Calculated properties

ZrMo2Al4 in I4/mmm, No. 139 / anisotropic Eliashberg theory in r2SCAN / anisotropic Eliashberg Tc with the r2SCAN functional (incl. SOC correction, if any): 0.0 K
Tm4RhAg in F-43m, No. 216 / r²SCAN / enthalpy of formation: -0.53 eV per atom
cubic perovskite strontium metasilicate / HSE06 / calculated energy gap: 4.73 eV
Sc3Te4 in Cmmm, No. 65 / Eliashberg theory (on r2SCAN's linear response, with PBEsol's spin-orbit correction) / Sommerfeld coefficient γ (r2SCAN, SOC-corrected where applicable): 7.06 mJ/(mol K²) / anisotropic Eliashberg Tc with the r2SCAN functional (incl. SOC correction, if any): 0.2 K / λ_ep: 0.22 / superconducting critical temperature T_c (isotropic Migdal–Eliashberg, r2SCAN, with any spin–orbit coupling correction): 0.0 K / λ_ep⟨(ħω)²⟩ in r²SCAN, including any correction for spin–orbit coupling: 75 meV² / Allen–Dynes logarithmic average frequency: 16.1 meV
MgFeTi4O10 in Amm2, No. 38 / Boltzmann equation in r2SCAN+U / proportion of κ_lat due to intermode phonon tunnelling at 300 K (Boltzmann transport, r²SCAN+U): 9.79 % / mean fractional linewidth ⟨Γ/ω⟩ at T = 300 K from the r2SCAN+U phonon Boltzmann equation: 2.99 %
orthorhombic CaVO3 in Pnma / r²SCAN / max. atomic moment: 0.81 μ_B / J_s: 0.22 T / energy change from FM to the most stable non-FM ordering: 11 meV per magnetic atom
zinc aluminate spinel / strained cells' stresses (r2SCAN) / longitudinal modulus used as AMSET input: 359 GPa
La2GaAs in Cmcm, No. 63 / r²SCAN / volume per atom: 29.7 Å³/atom
AgCuCdSiSe4 in I-4, No. 82 / strained cells' levels (r2SCAN, without spin-orbit coupling) / valence-band deformation potential: 1.7 eV
Mg3MoN4 in Pmn21, (230) surface / r2SCAN+rVV10 / γ_surf: 1.49 J/m2
Mn2Co4GaGe in R-3m, No. 166 / r²SCAN / enthalpy of formation: -0.26 eV per atom
ZrPt2Cu in Pmmn, No. 59 / r²SCAN / volume per atom: 15.7 Å³/atom
Al2Si2O7 in C2/c, No. 15 / Boltzmann equation in r2SCAN+rVV10 / Wigner coherence term as a fraction of the total lattice thermal conductivity at 300 K (r2SCAN, Boltzmann transport): 2.65 % / max/min LTC anisotropy at 300 K (DFT-r2SCAN + BTE): 1.21 / smallest eigenvalue of the κ_L tensor at 300 K (r2SCAN-BTE): 19.00 W/(m·K) / mean relative phonon linewidth at 300 K (BTE, r2SCAN): 0.75 % / r²SCAN+rVV10 κ_l,avg at T = 300 K: 20.7 W/(m·K)
Li3Mn3Ti2O10 in P-1, No. 2 / r2SCAN+U / total magnetic moment per atom: 0.00 μB per atom
(001) ErCoC surface in P42/mmc, No. 131 / r²SCAN / E_vac − E_F: 4.70 eV
Sb4As2Se3 in P-3m1, No. 164 / r2SCAN+rVV10 / B_0: 36 GPa
Na4As3 in Cmcm, No. 63 / r2SCAN+rVV10 / shear modulus μ: 18 GPa / Young's modulus E: 44 GPa
InAlTe3 in Cc / r2SCAN+rVV10 / max. AOFM for longitudinal acoustic waves: 153.66 10⁻¹⁵ s³/kg / Brillouin figure (n⁷p²/ρv)_max: 3876 10⁻⁹ m² s/kg / pressure derivative of the average refractive index (dn/dP): 53.60 10⁻³ per GPa / max. stress optical coefficient (SOC): 45.93 per TPa
Ta2Se9 in P-1, No. 2 / strained cells' levels (r2SCAN, without spin-orbit coupling) / CBM deformation potential E_def: 1.5 eV
Mn3Ga2O8 in C2/m, No. 12 / Meep, on r2SCAN+U with the gap of HSE06 / wire-grid extinction ratio (ER) at λ = 248 nm: 14.0 dB / wire grid polarizer transmission (248 nm): 62 %
beta-Ti3Au in Pm-3n, (211) surface / r2SCAN+rVV10 / E_vac − E_F: 3.82 eV
(010) In3SbSe6 surface in P-1, No. 2 / r2SCAN+rVV10 / γ_surf: 0.31 J/m2
Na4IrO5 in I4, No. 79 / r²SCAN / total magnetic moment per atom: 0.00 μB per atom
(01-12) HfTa3C2 surface in P3m1, No. 156 / r²SCAN / γ_surf: 2.43 J/m2